rhombohedral AsP in R3m, rhombohedral, (11-20)-oriented surface, 5.4 Å thick
functional: SevenNet-l3i5 (machine-learned potential)
surface energy γ: 0.55 J/m2